{"compound": "SnGe3Te4", "space_group": "C2/m", "system": "uniaxial [001] strain of -0.8%", "method": "PET-MAD-S 1.6 (machine-learned potential)", "E_strained − E_unstrained [meV atom⁻¹]": 0.277, "uniaxial stress (tension positive) [GPa]": -0.403}
{"compound": "CuPt-ordered In2PAs", "space_group": "R3m", "method": "GFN1-xTB (tight binding)", "V/N [A^3/atom]": 27.2}
{"compound": "Pb3N2P2", "space_group": "Pm", "method": "AM05", "density of electronic states g(E) within roughly 0.4 eV on either side of the Fermi level [states/eV per atom]": 0.300}
{"compound": "niobium titanium oxide (NbTi3O8)", "space_group": "C222", "system": "+0.5% equibiaxial strain in (001)", "method": "MACE-MPA-0 (machine-learned potential)", "E_strained − E_unstrained [meV atom⁻¹]": 0.346, "mean in-plane normal stress in the tension-positive convention [GPa]": 0.892}